First-principles data

Ti2Si3C5 (I-4m2), B substituting for C (next to 2 Si and 2 Ti), 1 in 25 | HSE06 | computed largest Eg near the Fermi energy 1.014 eV | computed energy separation between the highest filled and lowest empty states 1.014 eV | net spin magnetisation per cell 1 μB | highest spin magnetic moment among all atomic sites 0.290 μB
Ta2NbMo9 (Immm) | PBEsol | polycrystalline longitudinal sound velocity 5.999 km s⁻¹ | isotropic aggregate VS 3.157 km s⁻¹ | ΘD (elastic) 418.9 K
V₂HfP (Cmcm), (100)-oriented surface, slab thickness = 8.3 Å | r2SCAN | N(E) within ~0.2 eV of EF 0.736 states/eV per atom
Al₃B₂As₅ (Imm2), (100)-oriented surface, slab thickness = 5.6 Å | GAM | E_surf 0.62 J/m²
Al₂GaYN₄ (Pm) | DD-PBE0 | computed largest Eg near the Fermi energy 3.590 eV | computed energy separation between the highest filled and lowest empty states 3.590 eV
AuPtTi (I4mm), (110)-oriented surface, slab thickness = 4.7 Å | PET-MAD-S 1.6 (machine-learned potential) | E_surf 1.47 J/m²
Zn₃CuRh₄ (I4/mmm), neutral Rh-on-Cu antisite, 32-atom host supercell, chemical potentials taken from the elemental phases | r2SCAN | formation energy 0.12 eV
Zn₃Hf₃N (Fd3̄m) | HISS | N(E) within ~0.4 eV of EF 0.474 states/eV per atom
21R-SiC, Br substitutional on C (site 1 of 7), dopant: Br, 14.3% | HSE06 | computed energy separation between the highest filled and lowest empty states 0.000 eV
Sn₂TaS₂Se₄ (P3m1), neutral vacant Se site (site 3 of 4), supercell of 36 atoms | HISS | N(E) within ~0.4 eV of EF 0.197 states/eV per atom
PdCo₂Fe₃ (P4/mmm) | MACE-MPA-0 (machine-learned potential) | C44 112.3 GPa | Poisson's ratio (Voigt–Reuss–Hill average) 0.331
Hf3Zr2SSe9 (P3m1), Cl substituting for Se (site 1 of 9), 1 in 36 | r²SCAN+D3(BJ) | cell parameter a 3.749 angstrom | unit-cell edge length c 30.80 angstrom | average distance from the impurity site to the 3 nearest atoms 2.690 angstrom | relative change in volume per atom -0.383 %
MnCu₄Si₂S₇ (P1), neutral vacant S site (site 4 of 4), supercell of 28 atoms | WC | net spin magnetisation per cell 9.999 μB | highest spin magnetic moment among all atomic sites 4.159 μB
ordered Ta₀.₂₅Nb₀.₇₅Ru (I4/mmm) | r2SCAN | V/N 15.8 A^3/atom
Sc₅Se₄ (I4/m), P substitutional on Se, 1 out of 12 | HSE06 | energy of substitution 0.08 eV
GaCsP (Immm), (100)-oriented surface, slab thickness = 5.8 Å | r2SCAN | mean nearest-neighbor separation 2.687 angstrom | z_max − z_min of the slab's atomic positions 4.699 angstrom | minimum atomic pair distance r_min 2.169 angstrom
AuMg₂BaSi (I4mm), (100)-oriented surface, slab thickness = 9.1 Å | HSEsol | computed Eg 0.00 eV
Sn₃AuSr₃ (P1̄), neutral Au-on-Sn antisite (next to 2 Sn), 28-atom host supercell, chemical potentials taken from the elemental phases | SOGGA (remark: doubtful: it includes the strain energy of another functional's geometry) | formation energy 0.62 eV
Zn₄ZrY (F4̄3m) | LDA | N(E) within ~0.4 eV of EF 0.969 states/eV per atom
Mg3ZrAu2 (Pmc21), (110) surface, 4.0 Å film | r2SCAN | work function 3.66 eV
RuAgCsBrCl₅ (P1) | PBEsol | average Br nearest-neighbor distance 2.468 angstrom
Ir₂Hf₂La (I4/mmm), (100)-oriented surface, slab thickness = 4.5 Å | LDA | N(E) within ~0.2 eV of EF 1.086 states/eV per atom
InAgPd₂Sc₄ (R3̄m) | PBEsol | bulk modulus 102 GPa
RbLiWO4 (I-4) | PBEsol | V/N 18.6 A^3/atom